Calculations on AsBrClCuLi4 [Imm2] with optPBE-vdW yield a ΔEf of -1.06 eV atom⁻¹.
Calculations on barium orthogermanate (Ba2GeO4) [I4/mmm] with MACE-MPA-0 (machine-learned potential) yield a lowest optical-branch frequency at the BZ center (negative for an imaginary mode) of 89.75 cm⁻¹.